Computed values

1. wurtzite beryllium oxide, interstitial La diffusion, q = +3: HSE06 3D migration barrier 2.95 eV
2. germanium tetrafluoride in I4/mmm: r2SCAN+rVV10 distance to the convex hull 18 meV/atom, cohesive energy E_c 4.08 eV per atom, density 4.44 g/cc; vs experimental value: GeF4 (I-43m): density 3.148 g/cm³ (solid)
3. TiCrS4 in C2/m: r2SCAN+rVV10 atomic volume 18.2 Å^3/atom
4. černýite (copper cadmium tin sulfide), antisite Cd on the Cu sublattice, under the most favorable growth conditions for the defect: r2SCAN with HSE06 band edges energy of defect formation with the Fermi level at the gap centre 0.33 eV
5. (10-11) Sc4S surface in R-3m, Sc-terminated, with Sc and S beneath: r²SCAN site-projected magnetic moment of the outermost Sc atoms 0.15 μB
6. Sr2ScTaO6 in P21/c, F on O's site, site 4e at 0.2 0.01 0.26: HSE06 (remark: further charges may be stable) (0/1+) defect level above the top of the valence band 5.09 eV, (0/1+) defect level below the bottom of the conduction band 0.00 eV
7. (001) potassium amide surface in P2_1/m, terminated by 2 H, with N beneath, from the bulk band edges: r2SCAN+rVV10 electron affinity 1.29 eV
8. (100) AgMnLa2As2O2 surface in P-4m2, LaMnAsO-terminated, with LaAgAsO beneath: r²SCAN WF 3.57 eV
9. Bi2MgBa2 in Cmc2_1, Bi vacancy, 4a site (0, 0.44, 0.79), most favorable growth conditions for the defect: r2SCAN+rVV10 with HSE06 band edges energy of defect formation with the Fermi level at the gap centre 1.22 eV
10. ordered Cd0.5Zn0.5GeP2 in I-4, O at the P position, under the most favorable growth conditions for the defect: r2SCAN with HSE06 band edges energy of defect formation with the Fermi level at the gap centre 2.01 eV
11. (001) vanadium(III) oxychloride surface in Pmmn, Cl-terminated, with V beneath: r2SCAN+U+rVV10 change in distance of the outermost Cl atoms from the slab midplane on relaxation 0.01 Å
12. wurtzite zinc oxide in P6_3mc, complex formed by Na at the Zn position and F at the O position: r²SCAN (remark: a level of Na_Zn may be missing) pairing energy for (F_O–Na_Zn)^{0} from F_O^{1+} + Na_Zn^{1-} (isolated defects minus complex) 0.92 eV